Computed values

r2SCAN run on tetragonal ZrLa₈ [I4/mmm] finished: mean La Bader volume = 34.7 Å³, mean Zr Bader volume = 37.1 Å³